Computed values

PBEsol predicts that ZnSnSeTe [I-4m2, tetragonal] has a formation enthalpy of -0.24 eV/atom.

r2SCAN predicts that Ni4Rh5Zn [P4/mmm] has a formation enthalpy of 0.04 eV/atom.

rev-vdW-DF2 predicts that Ta3P4 [Immm, orthorhombic] (remark: doubtful: it includes the strain energy of another functional's geometry) has a formation enthalpy of -0.68 eV/atom.

MS1 predicts that Mn2P2O7 (manganese pyrophosphate) [P2_1/c, monoclinic] (remark: doubtful: it includes the strain energy of another functional's geometry) has a formation enthalpy of -2.21 eV/atom.